- SiHF$_2$* → SiF$_2$* + H* on Rh(111): r2SCAN+rVV10//rev-vdW-DF2 (remark: not checked against measurements; the slab's lower magnetic state isn't used) ΔE$_r$ (each adsorbed species calculated separately) -1.14 eV
- CH$_3$O_ads → HCHO_ads + H_ads on silicon-terminated NiSi$_2$(111): optB88-vdW//rev-vdW-DF2 (remark: not checked against measurements) ΔE$_r$ (each adsorbed species calculated separately) 0.69 eV